Within r2SCAN+U fit to orders, CsFeO2 (#186) (transition: Curie) is found to have a θ_CW (fit to energies of magnetic configurations) of -1525 K and a magnon band width W_mag (fit to spin configurations) of 144 meV.